Task: estimate the DFT-r2SCAN result for Ga2NiPd3 (space group Ibam, No. 72).
Answer: worst-axis resistivity scaling figure of merit ρ_0 × λ 10.8 ×10⁻¹⁶ Ω m²

Q: What does DFT-r2SCAN give for AuCuTiZr (space group P4mm, No. 99)?
A: The worst-axis resistivity scaling figure of merit ρ_0 × λ is 16.7 ×10⁻¹⁶ Ω m².

Q: What does DFT-r2SCAN give for Pd5Pt2In2 (space group C2/m)?
A: The worst-axis resistivity scaling figure of merit ρ_0 × λ is 15.4 ×10⁻¹⁶ Ω m².

Task: estimate the DFT-r2SCAN result for IrNb2Si2 (space group C2/m, No. 12).
Answer: worst-axis resistivity scaling figure of merit ρ_0 × λ 33.5 ×10⁻¹⁶ Ω m²

Task: estimate the DFT-r2SCAN result for AgCa5Zn2 (space group I4/mcm, No. 140).
Answer: worst-axis resistivity scaling figure of merit ρ_0 × λ 22.2 ×10⁻¹⁶ Ω m²

Task: estimate the DFT-r2SCAN result for La3O2Se2 (space group C2/m, No. 12).
Answer: worst-axis resistivity scaling figure of merit ρ_0 × λ 306 ×10⁻¹⁶ Ω m² and spin polarization of the current 6 %

Q: What does DFT-r2SCAN give for NbRuPd2 (space group P4/mmm)?
A: The worst-axis resistivity scaling figure of merit ρ_0 × λ is 15.0 ×10⁻¹⁶ Ω m².

Q: What does DFT-r2SCAN give for Ca5GaMg2Zn2 (space group P4/mbm, No. 127)?
A: The worst-axis resistivity scaling figure of merit ρ_0 × λ is 24.6 ×10⁻¹⁶ Ω m².

Task: estimate the DFT-r2SCAN result for CaMgPt2Sc (space group I-4m2, No. 119).
Answer: worst-axis resistivity scaling figure of merit ρ_0 × λ 24.2 ×10⁻¹⁶ Ω m²

Task: estimate the DFT-r2SCAN result for Pt2Zn3 (space group Fdd2).
Answer: worst-axis resistivity scaling figure of merit ρ_0 × λ 15.4 ×10⁻¹⁶ Ω m²

Q: What does DFT-r2SCAN give for Mn2Nd (space group Ama2, No. 40)?
A: The worst-axis resistivity scaling figure of merit ρ_0 × λ is 43.0 ×10⁻¹⁶ Ω m² and the spin polarization of the current is -43 %.

Task: estimate the DFT-r2SCAN result for Mg4Rh5Sn (space group P4/mmm, No. 123).
Answer: worst-axis resistivity scaling figure of merit ρ_0 × λ 25.5 ×10⁻¹⁶ Ω m²

Task: estimate the DFT-r2SCAN result for C3Ge3V4Zr2 (space group C2/c, No. 15).
Answer: worst-axis resistivity scaling figure of merit ρ_0 × λ 37.0 ×10⁻¹⁶ Ω m²

Task: estimate the DFT-r2SCAN result for CuGa2Pd (space group P4/mmm, No. 123).
Answer: worst-axis resistivity scaling figure of merit ρ_0 × λ 10.5 ×10⁻¹⁶ Ω m²

Task: estimate the DFT-r2SCAN result for Au5CsGa9 (space group P6_3/mmc, No. 194).
Answer: worst-axis resistivity scaling figure of merit ρ_0 × λ 23.6 ×10⁻¹⁶ Ω m²

Task: estimate the DFT-r2SCAN result for CTiV (space group I-42d, No. 122).
Answer: worst-axis resistivity scaling figure of merit ρ_0 × λ 23.3 ×10⁻¹⁶ Ω m²